{"compound": "Mn3Se2Sn3Te4", "space_group": "P3m1", "method": "DFT-PBEsol", "calculated band gap [eV]": 0.00}
{"compound": "Co6LiZnGa4", "space_group": "I4/mmm", "system": "+1% biaxial strain in the (100) plane", "method": "DFT-HSE06", "calculated band gap [eV]": 0.00}
{"compound": "Cd5OS4", "space_group": "I-4m2", "method": "mBJ", "calculated band gap [eV]": 2.21}
{"compound": "LiO2Sb", "space_group": "P4/nmm", "method": "DFT-HSE06", "calculated band gap [eV]": 1.73}
{"compound": "Au4Ca5Mg", "space_group": "P4/mmm", "method": "DFT-r2SCAN", "calculated band gap [eV]": 0.00}
{"compound": "wurtz-stannite Cu2GeSe4Zn", "system": "-1.6% biaxial strain in the (100) plane", "method": "vdW-DF2", "calculated band gap [eV]": 0.00, "experiment": "unstrained Cu2GeSe4Zn (phase not stated): band gap 1.57 eV (300 K, direct, average or recommended value)"}
{"compound": "GaO8V3", "space_group": "Cm", "system": "spins alternating (010) planes", "method": "DFT-PBEsol", "calculated band gap [eV]": 0.00}
{"compound": "CsKTeSe", "space_group": "P3m1", "system": "+2.4% uniaxial strain along [11-20], other dimensions held", "method": "SCAN", "calculated band gap [eV]": 0.96}